DFT results

formula  system  method  result
zinc-blende cadmium(II) telluride  Sr substitutional on Cd (SrCd)  r2SCAN+rVV10  Q_Bader(Sr), q = 0 1.46 e
hawleyite (cadmium monosulfide)  Sr substitutional on Cd (SrCd)  r2SCAN  Q_Bader(Sr), q = 0 1.52 e
SrF2(111)  top Sr atom (originally bonded to 7 F) carrying 1 NMe2 (the surface has 1 F fewer), 1.29 nm² cell  r2SCAN+rVV10  Bader partial charge on the strontium atom 1.69 e; total Bader charge of the ligands -0.81 e; outward relaxation of the Sr atom 0.04 Å; length of the shortest bond between Sr and a surface atom 2.48 Å; number of bonds still linking the Sr atom to the surface 6